DFT results

## KCu4Se3 (P4/mmm)
DFT-r2SCAN results
mass density: 5.67 g/cm3
ΔE vs. competing phases: 13 meV atom⁻¹
atomisation energy per atom: 3.45 eV per atom
N(EF): 0.37 per eV per atom

## Au (P4132)
DFT-r2SCAN results
magnetic moment per atom: 0.00 μ_B/atom

## Mg30ZnCrO32 (P4/mmm)
Boltzmann equation in r2SCAN+U results
remark: without scattering by spins
r2SCAN+U Boltzmann-transport phonon thermal conductivity anisotropy factor (highest/lowest direction) at T = 300 K: 1.07
smallest principal value of the lattice thermal conductivity tensor at 300 K from the Boltzmann transport equation with r²SCAN+U: 22.69 W/(m·K)
mean phonon thermal conductivity κph at 300 K calculated using r2SCAN with a Hubbard U correction: 23.77 W/(m·K)

## Fe3Sb (Pmmn)
DFT-r2SCAN results
remark: the magnetic order is undecided
magnetic moment per atom: 1.93 μ_B/atom